aqueous cleavage of the Ge-O bond of GeH2(GeH3)-OH (a cluster model of germanium) by HF2⁻, 3 additional explicit water molecules, 1 M etchant, associative mechanism | ωB97M-V/C-PCM//B3LYP-D4 (remark: this method missed its lab check; the change with temperature is unreliable; rough, as its top isn't a saddle) | log10 of the Eyring rate per bond in s⁻¹ (80 °C, 1 mol/L of etchant) 1.9
the aqueous cleavage of the Ge-O bond of GeCl2(OH)-OGeH3 (a cluster model of GeO2) by HF with H3O⁺, 3 further explicit waters, etchant at 1 mol/L, its parts already together, associative path | LC-ωPBE-D3(BJ)/SMD//B3LYP-D4 (remark: this method missed its lab check; the change with temperature is unreliable) | log10 of the Eyring rate per bond in s⁻¹ (80 °C, 1 mol/L of preassociated etchant) 4.2
attack of two HF molecules in water that cleaves the Sn–O bond of Sn(OH)3-OSn(OH)3 (a molecular model of SnO2), route starting with metal binding of the new group, in 1 M pre-associated etchant with 3 extra explicit solvent waters | LC-ωPBE-D3(BJ)/SMD//B3LYP-D4 (remark: this method missed its lab check; the change with temperature is unreliable; the metal has fewer neighbors than in many solids, so may react far more easily than its film; the metal may hold too few waters; ωB97M-V's barriers on metals are below measured ones; forms with a further bridge, which can be much lower, were left out) | log10 of the Eyring rate per bond in s⁻¹ (80 °C, 1 mol/L of preassociated etchant) 2.6
aqueous oxidation of the Si-H bond of Si(SiH3)(PH2)(OH)-H (a cluster model of silicon with phosphorus) by H2O2, extra explicit H2O: 3, etchant: 1 mol/L, reaction type: multistep oxidation | LC-ωPBE-D3(BJ)/SMD//B3LYP-D4 (remark: this method missed its lab check; the change with temperature is unreliable) | log10 of the Eyring rate per bond in s⁻¹ (80 °C, 1 mol/L of etchant) -8.9
acid hydrolysis of the Si–F bond in SiH2(SiH3)–F (a cluster model of halogen-etched silicon) by H3O⁺ in aqueous solution, 3 additional explicit water molecules, 1 M etchant, associative mechanism | PBE0-D3(BJ)/SMD//B3LYP-D4 (remark: this method missed its lab check; the change with temperature is unreliable; probably too high, as the hydronium must stay beside the bond) | log10 of the Eyring rate per bond in s⁻¹ (80 °C, 1 mol/L of etchant) 1.0 | log10 of the Eyring rate per bond in s⁻¹ (160 °C, 1 mol/L of etchant) 1.7
the aqueous cleavage of the Y-O bond of YF2(H2O)-OY(OH)2(H2O) (a cluster model of Y2O3) by HF, 3 further explicit waters, etchant at 1 mol/L, a path on which the metal first binds the new group | r2SCAN-D4/SMD//B3LYP-D4 (remark: this method missed its lab check; the change with temperature is unreliable; the metal has fewer neighbors than in many solids, so may react far more easily than its film; the metal may hold too few waters; ωB97M-V's barriers on metals are below measured ones; forms with a further bridge, which can be much lower, were left out) | log10 of the Eyring rate per bond in s⁻¹ (80 °C, 1 mol/L of etchant) 6.9
cleavage of the Si–Cl bond in the SiH2(SiH3)–Cl cluster model of halogen-etched silicon by OH⁻ in aqueous solution, 3 additional explicit water molecules, 1 M etchant, direct pathway without adduct formation | ωB97M-V/C-PCM//B3LYP-D4 (remark: this method missed its lab check; the change with temperature is unreliable; rough, as its top isn't a saddle) | log10 of the Eyring rate per bond in s⁻¹ (80 °C, 1 mol/L of etchant) 6.7
hydrolysis of the Ge-H bond of Ge(SiH3)3-H (SiGe cluster model) in water, model with 3 extra explicit waters, reacting directly in pure water without forming an adduct | PBE0-D3(BJ)/SMD//B3LYP-D4 (remark: this method missed its lab check; the change with temperature is unreliable; ωB97M-V's barriers for Ge and SiGe are far above those from measured etch rates) | log10 of the Eyring rate per bond in s⁻¹ (80 °C, in pure water) -16.1 | log10 of the Eyring rate per bond in s⁻¹ (160 °C, in pure water) -12.1
the aqueous cleavage of the Ga-O bond of GaF2(H2O)-OGa(OH)2(H2O) (a cluster model of Ga2O3) by H2O2 (keeping its O-O bond), 3 further explicit waters, etchant at 1 mol/L, a path on which the metal first binds the new group | LC-ωPBE-D3(BJ)/SMD//B3LYP-D4 (remark: this method missed its lab check; the change with temperature is unreliable; the metal has fewer neighbors than in many solids, so may react far more easily than its film; the metal may hold too few waters; ωB97M-V's barriers on metals are below measured ones; forms with a further bridge, which can be much lower, were left out) | log10 of the Eyring rate per bond in s⁻¹ (80 °C, 1 mol/L of etchant) 4.9
Si–N bond scission by H3PO4 in water for the SiH3–NHSiH3 cluster model of H-rich SiN_x or polysilazane, 3 additional explicit water molecules, 1 M etchant, direct pathway without adduct formation | r2SCAN-D4/SMD//B3LYP-D4 (remark: this method missed its lab check; the change with temperature is unreliable; ωB97M-V's Si-N barriers are far below those from measured etch rates) | log10 of the Eyring rate per bond in s⁻¹ (80 °C, 1 mol/L of etchant) 3.7 | log10 of the Eyring rate per bond in s⁻¹ (160 °C, 1 mol/L of etchant) 3.6
the aqueous cleavage of the Si-C bond of Si(OH)3-CH2SiH3 (a cluster model of SiC or SiCO) by water, 2 further explicit waters, in pure water, direct path with no adduct | PBE0-D3(BJ)/SMD//B3LYP-D4 (remark: this method missed its lab check; the change with temperature is unreliable) | log10 of the Eyring rate per bond in s⁻¹ (80 °C, in pure water) -15.6 | log10 of the Eyring rate per bond in s⁻¹ (160 °C, in pure water) -12.1
the aqueous cleavage of the Si-O bond of SiH3-OSiH3 (a cluster model of hydrogen silsesquioxane) by HF, 3 further explicit waters, etchant at 1 mol/L, associative path | DLPNO-CCSD(T)/CBS//B3LYP-D4 plus ωB97M-V/SMD solvation (remark: this method missed its lab check; the change with temperature is unreliable) | log10 of the Eyring rate per bond in s⁻¹ (80 °C, 1 mol/L of etchant) 1.9